Simulation summary

We ran SevenNet-l3i5 (machine-learned potential) on Y7In2Se3 (C2/m, no. 12) (remark: doubtful: the cell and its end members may not have kept one structure) and found that its energy of mixing from In3Se and Y3Se in the R-3m structure is -256.8 meV/atom.
We ran PBEsol+DMFT on a neutral missing manganese atom in Na2MnSnO4 (P2/m, no. 10) (32-atom cell) and found that its largest lasting moment of a d shell in the paramagnet is 4.814 μB and its largest instantaneous moment of a d shell is 4.832 μB.